- SiC in P63mc, P on C's site at the triple Shockley stacking fault (5,3) on (0001), 4H polytype, Zhdanov numbers counted towards the Si face, charge +1, relative to its cubic site in the bulk on the polar fault's lower-energy side: r²SCAN (VASP) (remark: not checked against measurements; uncertain by about 0.01 eV from the potential step across the fault) segregation energy in a cubic-stacked layer 0.9 Å from the fault centre towards the cation face 0.224 eV, relative energy of the site in a cubic-stacked layer 1.6 Å from the fault centre towards the anion-terminated face 0.165 eV, E_seg (hexagonal stacking, 3.5 Å from the fault midplane toward the cation face) 0.207 eV, relative energy of the site in a cubic-stacked layer 4.1 Å from the fault centre towards the anion-terminated face 0.101 eV, relative defect energy ΔE at a hexagonal (h) site 14.2 Å from the fault mid-plane towards the anion-polar face 0.012 eV
- Ge (germanium) in #227, Sb_Ge at the (111) CTB, charge q = +1, vs. the same site in the bulk crystal: HSE06 on r²SCAN geometries (VASP) (remark: not checked against measurements) E_seg (hexagonal stacking, 1.2 Å from the fault midplane) -0.046 eV, E_seg (cubic stacking, 2.1 Å from the fault midplane) -0.023 eV